Calculated properties

1. Al in #225, kink in the step along [011] on the (100) surface, using the kinked (29 -5 3) surface without reconstruction, kink separation 11.4 Å, terraces of width 10.3 Å: LDA on rescaled PBEsol geometries (remark: the same calculation in r2SCAN+rVV10 missed its lab check; not converged with the slab's thickness or the k-mesh) kink energy 140 meV, estimated mean separation of thermally excited kinks (25 °C, independent-kink approximation) 33 nm, estimated mean separation of thermally excited kinks (200 °C, independent-kink approximation) 4.6 nm, estimated mean separation of thermally excited kinks (400 °C, independent-kink approximation) 1.9 nm